## HfNI (R-3m)
r2SCAN+D4 results
total magnetic moment per atom: 0.00 μB/atom

## cubic AcS (Fm-3m)
DFT-r2SCAN results
theoretical density: 7.59 g/cm3
energy relative to competing phases: -96 meV atom⁻¹
cohesive energy of the solid: 5.54 eV atom⁻¹
DOS at the Fermi level: 0.53 per eV per atom

## trigonal CdAs<sub>2</sub>O<sub>6</sub> (P-31m)
r2SCAN+rVV10 results
m*<sub>DOS</sub>,e: 0.29 m₀
lightest principal electron mass: 0.28 m₀
heaviest principal electron mass: 0.34 m₀
vertical energy gap from the conduction band edge to the next band up: 2.94 eV
density of states effective mass of holes m<sub>dh</sub>: 7.30 m₀
hole effective mass in the lightest direction: 1.50 m₀

## negatively charged NV center in diamond with two cap germanium atoms
r2SCAN results
ZPL position: 1.612 eV
HR parameter S: 2.19
projection of the Stark dipole onto the z axis: 2.48 D

## NiBi3 (Pnma), (001) surface, no spin
r2SCAN+rVV10 results
surface energy γ: 0.30 J/m²

## layered RhLiO<sub>2</sub> (R-3m)
DFT-r2SCAN results
total magnetic moment per atom: 0.00 μB/atom

## orthorhombic Ba<sub>2</sub>Br<sub>4</sub>·H<sub>2</sub>O (Pmm2)
DFT-r2SCAN results
theoretical density: 4.27 g/cm3
energy relative to competing phases: 70 meV atom⁻¹
cohesive energy of the solid: 3.87 eV atom⁻¹

## monoclinic CoSbTe(100) slab (P2<sub>1</sub>/c), treated as non-magnetic
r2SCAN+rVV10 results
surface energy γ: 0.75 J/m²